Calculated properties

HfNbC2 (P4/mmm), (110) surface, 4.6 Å film; DFT-PBE; density of states within about 0.2 eV of the Fermi level 0.328 states/eV per atom
3R-CaSi2 (R-3m), (11-20) surface, 7.6 Å film; DFT-PBEsol; surface energy 1.20 J/m2
ordered MgS₀.₅Se₀.₅ (P4̄m2, tetragonal); DFT-PBE; volume 25.5 Å³/atom
InMnPCl (R3m, rhombohedral), two-dimensional crystal, 2 ML; rev-vdW-DF2; net moment 0.68 μB/atom
ordered CdSe₀.₈S₀.₂ (F222, orthorhombic); PET-MAD-S 1.6+D3(BJ) (machine-learned potential); volume 27.6 Å³/atom
LuScSi₂O₇ (C2, monoclinic); AM05; calculated widest gap near the Fermi level 4.627 eV; calculated gap between filled and empty levels 4.627 eV
C15 RbBi₂, substitutional potassium on the rubidium site, 1 of 8 replaced; DFT-r2SCAN; substitution energy 0.04 eV
(112̄0) wurtzite tin carbide surface, 8.9-Å-thick slab passivated with hydrogen; DFT-PBEsol; electron affinity 2.45 eV
ordered BiBr₀.₅ICl₁.₅, two-dimensional crystal; PBE+D3(BJ); calculated band gap 2.81 eV
(001) alpha-PbO2-type tin dioxide surface, 10.5-Å-thick slab; HSE06@PBE; electron affinity 6.48 eV; vs measured: SnO2 (P42/mnm): electron affinity 4.8 eV
TaSi2 (Fddd), (001) surface, 13.0 Å film; DFT-PBEsol; work function 4.38 eV; vs measured: TaSi2 (P6222): work function 4.71 eV (298 K)
CSi7 (P1), under -0.75% of biaxial strain in the (001) plane (on the ordered crystal's own axes); GFN1-xTB (tight binding); density of states within about 0.4 eV of the Fermi level 0.100 states/eV per atom
(001) PtSn₄ surface (Ccce, orthorhombic), 12.8-Å-thick slab; PET-OMat-S (machine-learned potential); surface energy 0.54 J/m2
ordered W₀.₅Mo₀.₅Si₂ (P2₁/m, monoclinic); DFT-PBE (remark: without LO-TO splitting); top optical phonon 427 cm-1
TaNbP2 (Imm2), (010) surface, 10.0 Å film; DFT-PBE; mean distance to the nearest neighbour 2.481 Å; distance between the film's outermost nuclei 8.504 Å; shortest distance between two atoms 2.392 Å
ordered Mg₀.₈Zn₀.₂O, (100)-oriented slab, ~9 Å thick ({211} of the parent cubic lattice), outermost Mg replaced by Cd; DFT-PBEsol; work function 5.38 eV
ordered FeS₀.₅Se₀.₅ (P4mm, tetragonal), two-dimensional crystal, 2 ML; DFT (LDA) (remark: doubtful); work function 5.06 eV
(100) PbFCl-type barium hydride chloride surface, 10.9-Å-thick slab; DFT-PBE; ionization energy 4.57 eV
In2AlAsSb2 (Cm), Hg substituting for Al, 1 in 5; DFT (LDA); lattice constant a 7.596 Å; lattice constant b 13.16 Å; lattice constant c 4.372 Å; mean distance from the doped site to its 4 nearest neighbours 2.694 Å; change in volume per atom 0.869 %
W₂MoSi₆ (C222, orthorhombic), substitutional manganese on the molybdenum site, 1 of 4 replaced; DFT-PBEsol; net spin moment of the cell 1 μB; largest spin moment on one atom 1.035 μB
alpha-silicon nitride (P31c, trigonal), substitutional carbon on the nitrogen site (site 3 of 4), 1 of 16 replaced; DFT-PBE; net spin moment of the cell 1 μB; largest spin moment on one atom 0.376 μB
CdGeAs₂ (cadmium germanium arsenide) (Amm2, orthorhombic), substitutional aluminum on the germanium site (site 2 of 2), 1 of 8 replaced; DFT-r2SCAN; density of states within about 0.4 eV of the Fermi level 0.259 states/eV per atom
GeWO5 (Cm); DFT-r2SCAN (remark: doubtful); hole mass (harmonic mean over directions) 3.264 m_e
TiV3Al2C2 (P3m1), (11-20) surface, 5.8 Å film; PET-OMat-S (machine-learned potential); surface energy 2.65 J/m2
Ca₂ZnGe₃H₂ (Pm, monoclinic), substitutional lithium on the calcium site (site 1 of 2), 1 of 8 replaced; DFT-PBEsol (remark: doubtful: it includes the strain energy of another functional's geometry); substitution energy 1.85 eV
ordered Zr₀.₅Ti₀.₅O₂ (I4̄m2, tetragonal), neutral titanium-on-zirconium antisite, in-plane strain: +1.6% biaxial, plane: (001), cell size: 30 atoms, μ_i = μ_i(pure element); RPBE (remark: doubtful: it includes the strain energy of another functional's geometry); defect formation energy 0.97 eV
(001) HfZr₂N₃ surface (I4/mmm, tetragonal), 6.9-Å-thick slab; DFT-PBE; work function 2.15 eV
Na3InCo2O6 (C2/m); DFT-PBEsol; calculated band gap 0.87 eV
MgZn3O4 (Amm2); PBEsol+D3; hole mass (harmonic mean over directions) 0.645 m_e
In (Im-3m), Cd substituting for In, 1 in 32; DFT-PBE; substitution energy -0.04 eV
(010) Ti₄CN₃ surface (C2/m, monoclinic), 6.0-Å-thick slab; DFT-r2SCAN (remark: doubtful); density of states within about 0.2 eV of the Fermi level 0.500 states/eV per atom
(100) LiFeP surface (P4/nmm, tetragonal), 9.2-Å-thick slab; r2SCAN+rVV10 (remark: doubtful); density of states within about 0.2 eV of the Fermi level 0.545 states/eV per atom